PET-OMat-S (machine-learned potential) run on Cr3Si [Pm-3n], Mg substituting for Si, 1 in 8 finished: substitution energy E_sub = 3.8 eV